1. ordered Hf₀.₅Zr₀.₂₅Ti₀.₂₅O₂ (#82): revPBE (remark: doubtful: it includes the strain energy of another functional's geometry) energy of mixing from Hf3TiO8 and Zr3TiO8 in the I-42m structure -0.835 meV/atom